- TmPt2Sn in P63/mmc: r2SCAN enthalpy of formation -1.10 eV/atom